First-principles data

## Pt$_{3}$VS$_{3}$Se$_{5}$ in Cm, 2D form, number of layers: 1
r2SCAN+D3(BJ) results
formation energy: -0.44 eV/atom

## IrMgP in Pnma
DFT (r2SCAN) results
formation energy: -0.69 eV/atom

## In$_{4}$ScN$_{5}$ in Cm
DFT-PBEsol results
formation energy: -0.32 eV/atom

## Ni$_{4}$La$_{4}$Ge$_{2}$AsP in Imm2
DFT (r2SCAN) results
formation energy: -1.01 eV/atom

## Ru$_{2}$CaSr$_{3}$O$_{9}$ in P2$_{1}$/c
MACE-MPA-0 (machine-learned potential) results
remark: not the ground state
formation energy: -2.22 eV/atom

## Co$_{2}$CaBP in I4mm
DFT (LDA) results
remark: doubtful: it includes the strain energy of another functional's geometry
formation energy: -0.67 eV/atom

## SrPtZn in P-62m
hybrid DFT (HSE06) results
remark: doubtful: it includes the strain energy of another functional's geometry
formation energy: -0.70 eV/atom

## Ga$_{6}$Y in P4/nbm
PET-OMAD-S (machine-learned potential) results
formation energy: -0.34 eV/atom

## SnCd$_{2}$S$_{2}$Se in P3m1
PET-OMat-S (machine-learned potential) results
formation energy: -0.46 eV/atom

## Au$_{6}$PdCoMn in Cm
MACE-MPA-0 (machine-learned potential) results
formation energy: 0.01 eV/atom

## Al$_{2}$Th$_{2}$C$_{3}$ in Pnnm
hybrid DFT (HSE06) results
remark: doubtful: it includes the strain energy of another functional's geometry
formation energy: -0.45 eV/atom

## rock-salt LiI
MS-PBEl results
formation energy: -1.25 eV/atom
experiment: formation enthalpy -64.6 kcal/mol (NaCl type, 298 K)